First-principles data

Task: estimate the MACE-MPA-0 (machine-learned potential) result for CaAg6Pb2 (P4/mmm).
Answer: elastic constant C44 20.45 GPa and Poisson's ratio (Hill average) 0.379

Task: estimate the PET-OMat-S (machine-learned potential) result for trirutile Ta2VO6 (remark: not the ground state).
Answer: elastic constant C44 60.79 GPa, Poisson's ratio (Hill average) 0.306, longitudinal speed of sound in a polycrystal 5.915 km/s, transverse speed of sound in a polycrystal 3.124 km/s and elastic Debye temperature 453.8 K

Task: estimate the MACE-MPA-0 (machine-learned potential) result for SrNiGa6 (P4/mmm).
Answer: elastic constant C44 32.03 GPa, Poisson's ratio (Hill average) 0.272, longitudinal speed of sound in a polycrystal 4.133 km/s, transverse speed of sound in a polycrystal 2.315 km/s and elastic Debye temperature 286.3 K

Q: What does PET-OMat-S (machine-learned potential) give for LaLiCu2Ni2 (P-3m1)?
A: The elastic constant C44 is 17.75 GPa, the Poisson's ratio (Hill average) is 0.377, the longitudinal speed of sound in a polycrystal is 3.906 km/s, the transverse speed of sound in a polycrystal is 1.734 km/s and the elastic Debye temperature is 231.9 K.

Task: estimate the MACE-MPA-0 (machine-learned potential) result for FePt3 (R-3m) (on the lattice of MoPt3).
Answer: elastic constant C44 34.31 GPa, Poisson's ratio (Hill average) 0.367, longitudinal speed of sound in a polycrystal 3.999 km/s, transverse speed of sound in a polycrystal 1.833 km/s and elastic Debye temperature 246.2 K

Task: estimate the SevenNet-0 (machine-learned potential) result for Mg2Hf2Sc (I4/mmm).
Answer: elastic constant C44 19.78 GPa, Poisson's ratio (Hill average) 0.410, longitudinal speed of sound in a polycrystal 3.629 km/s, transverse speed of sound in a polycrystal 1.415 km/s and elastic Debye temperature 168.7 K

Task: estimate the DFT-PBEsol result for MoMnFeAl (F-43m).
Answer: elastic constant C44 125.9 GPa, Poisson's ratio (Hill average) 0.283, longitudinal speed of sound in a polycrystal 7.248 km/s, transverse speed of sound in a polycrystal 3.989 km/s and elastic Debye temperature 575.8 K

Q: What does SevenNet-l3i5 (machine-learned potential) give for AgFe2SbTe4 (I-42m) (remark: not the ground state; doubtful: it relaxed to a cell whose proportions differ from the given one's by over 8%)?
A: The elastic constant C44 is 1.82 GPa, the Poisson's ratio (Hill average) is 0.435, the longitudinal speed of sound in a polycrystal is 2.686 km/s, the transverse speed of sound in a polycrystal is 0.910 km/s and the elastic Debye temperature is 101.5 K.

Task: estimate the PET-MAD-S 1.6+D3(BJ) (machine-learned potential) result for RbCuC2 (P4/mmm).
Answer: elastic constant C44 1.59 GPa and Poisson's ratio (Hill average) 0.283

Task: estimate the MACE-MPA-0 (machine-learned potential) result for LuPtSi (I4_1md).
Answer: elastic constant C44 37.50 GPa, Poisson's ratio (Hill average) 0.386, longitudinal speed of sound in a polycrystal 3.703 km/s, transverse speed of sound in a polycrystal 1.594 km/s and elastic Debye temperature 199.7 K

Q: What does SevenNet-0 (machine-learned potential) give for Cr4N3 (I4/mmm)?
A: The elastic constant C44 is 40.17 GPa, the Poisson's ratio (Hill average) is 0.377, the longitudinal speed of sound in a polycrystal is 7.499 km/s, the transverse speed of sound in a polycrystal is 3.334 km/s and the elastic Debye temperature is 539.1 K.

Q: What does MACE-MPA-0 (machine-learned potential) give for ScMnAu2 (P4/mmm) (remark: not the ground state)?
A: The elastic constant C44 is 55.38 GPa, the Poisson's ratio (Hill average) is 0.378, the longitudinal speed of sound in a polycrystal is 3.330 km/s, the transverse speed of sound in a polycrystal is 1.474 km/s and the elastic Debye temperature is 189.3 K.

Task: estimate the DFT-PBEsol result for Li5CoSeO2 (P4/mmm).
Answer: elastic constant C44 17.78 GPa, largest spin moment on one atom 1.761 μB, Poisson's ratio (Hill average) 0.288, longitudinal speed of sound in a polycrystal 5.509 km/s, transverse speed of sound in a polycrystal 3.004 km/s and elastic Debye temperature 424.4 K

Q: What does PET-OMAD-S+D3(BJ) (machine-learned potential) give for Bi2Sb2S3 (R-3m)?
A: The elastic constant C44 is 37.23 GPa and the Poisson's ratio (Hill average) is 0.311.

Task: estimate the DFT-r2SCAN result for NiFe2TiO6 (R3) (remark: doubtful).
Answer: elastic constant C44 79.61 GPa, Poisson's ratio (Hill average) 0.322, longitudinal speed of sound in a polycrystal 7.855 km/s, transverse speed of sound in a polycrystal 4.023 km/s and elastic Debye temperature 621.1 K

Task: estimate the SevenNet-0 (machine-learned potential) result for Mg3S2Te (P6_3mc).
Answer: elastic constant C44 14.96 GPa, Poisson's ratio (Hill average) 0.336, longitudinal speed of sound in a polycrystal 4.860 km/s, transverse speed of sound in a polycrystal 2.415 km/s and elastic Debye temperature 270.6 K

Task: estimate the PET-OMAD-S (machine-learned potential) result for CdMg3Zn4Se8 (P3m1).
Answer: elastic constant C44 14.99 GPa, Poisson's ratio (Hill average) 0.344, longitudinal speed of sound in a polycrystal 4.138 km/s, transverse speed of sound in a polycrystal 2.019 km/s and elastic Debye temperature 232.7 K

Q: What does PET-OMat-S+D3(BJ) (machine-learned potential) give for CdTe (R-3m)?
A: The elastic constant C44 is 9.39 GPa and the Poisson's ratio (Hill average) is 0.205.
In experiments on CdTe (zincblende, F-43m), the Poisson's ratio is 0.41.

Task: estimate the MACE-MPA-0 (machine-learned potential) result for Sr4Bi2O (I4mm) (remark: doubtful).
Answer: elastic constant C44 20.77 GPa, Poisson's ratio (Hill average) 0.236, longitudinal speed of sound in a polycrystal 3.580 km/s, transverse speed of sound in a polycrystal 2.105 km/s and elastic Debye temperature 218.8 K

Q: What does MACE-MPA-0 (machine-learned potential) give for V4Mn (R-3m)?
A: The elastic constant C44 is 84.21 GPa, the Poisson's ratio (Hill average) is 0.346, the longitudinal speed of sound in a polycrystal is 6.657 km/s, the transverse speed of sound in a polycrystal is 3.229 km/s and the elastic Debye temperature is 462.4 K.

Q: What does SevenNet-l3i5 (machine-learned potential) give for Ta4C3 (R-3m) (on the lattice of Hf4C3)?
A: The elastic constant C44 is 81.58 GPa, the Poisson's ratio (Hill average) is 0.257, the longitudinal speed of sound in a polycrystal is 4.545 km/s, the transverse speed of sound in a polycrystal is 2.599 km/s and the elastic Debye temperature is 354.6 K.

Task: estimate the DFT-PBEsol result for Sr2BiI (P4/mmm).
Answer: elastic constant C44 10.09 GPa, Poisson's ratio (Hill average) 0.267, longitudinal speed of sound in a polycrystal 2.946 km/s, transverse speed of sound in a polycrystal 1.662 km/s and elastic Debye temperature 163.9 K

Q: What does SevenNet-0 (machine-learned potential) give for MnCo2Tl3 (P4/mmm)?
A: The elastic constant C44 is 8.92 GPa, the Poisson's ratio (Hill average) is 0.425, the longitudinal speed of sound in a polycrystal is 2.768 km/s, the transverse speed of sound in a polycrystal is 1.000 km/s and the elastic Debye temperature is 128.3 K.

Q: What does PET-OMat-S (machine-learned potential) give for Ta8Re (I4/mmm)?
A: The elastic constant C44 is 49.10 GPa, the Poisson's ratio (Hill average) is 0.386, the longitudinal speed of sound in a polycrystal is 3.988 km/s, the transverse speed of sound in a polycrystal is 1.720 km/s and the elastic Debye temperature is 221.6 K.